r2SCAN+rVV10 run on substrate-free HfO2 film with a thickness of 10 cation layers, cut parallel to the (011) plane of the polar Pca21 crystal, bulk polarization along c, pristine surfaces (remark: not checked against measurements; includes the effect of the field from its faces' net charge; it may have no barrier to the lower form; only metastable) finished: excess energy per surface area (mean of both faces, relative to the crystal) = 2.254 J/m², energy relative to the bulk monoclinic (P21/c) phase = 567.2 meV per cation, energy above the lowest structure found for this film = 87 meV per cation